DFT results

Compound & Space group & System & Method & Remark & Result \\
\hline
Ge1 P3 Rb5 & Pnma & (100) face, Rb-terminated, with Rb beneath, from the bulk band edges & r²SCAN+rVV10 & The ionisation energy lies outside the usual range, so it may be wrong & ionization energy 1.61 eV \\
Ca4LaO(BO3)3 & Cm & B vacancy, site 4b at 0.31 0.2 0.76, in the growth that favours it most & r²SCAN with HSE06 band edges & further charges may be stable & formation energy ΔEf with the Fermi level at the center of the bandgap 1.41 eV \\